Simulation summary

HfTiTe4 (Cmmm)
functional: r2SCAN meta-GGA
ΔE_f: -0.8 eV per atom